Simulation summary

compound  case  method  lowest Wiberg bond order from Bi to ammonia  highest Wiberg bond order from Bi to ammonia  WBI(Bi–OH)  lowest Bi–H2O bond order (Wiberg)  maximum bismuth–water bond order (Wiberg)
[Bi(NH3)2(OH)(H2O)3]²⁺(aq)  roughly octahedral, singlet  ωB97M-V/SMD//B3LYP-D4 with no outer waters  0.45  0.47  0.66  0.12  0.17